DFT results

With PBEsol, we obtain for the band of the Hf-N stretch of N bonded to two C and Hf (mixed with the rock of CH3 bonded to C; one mode per cell) at the reacting site before the step O-Hf(NEtMe)(OH)2* + H2O → O-Hf(OH)3* + HNEtMe (earlier: Hf(NEtMe)4 binds at O-H and loses NEtMe as HNEtMe, then H2O replaces the grafted group's NEtMe with OH, releasing HNEtMe (twice)) on (101)-oriented alpha-cristobalite SiO2 with 4.9 Q3 Si-OH surface sites per nm² (supercell cross-section 1.6 nm²) (remark: such values missed their lab check in r2SCAN+rVV10; less sure, as it couples to atoms that were held) a harmonic wavenumber of 565 cm-1.